Computed values

Crystal  Space group  System  Theory  Remark  Pressure coefficient of ε(-1/-2) − E_V [meV/GPa]  Rate of change with pressure of E_C − E_T for the (-1/-2) level [meV/GPa]
rhombohedral LaAlO3  R-3c  Si on Al's site next to a vacancy of La, in its lowest form at each charge  DD-r2SCAN  rough, as the host's stress is far from linear; its two charges lie on unlike sites or axes; not checked against measurements  -5  -3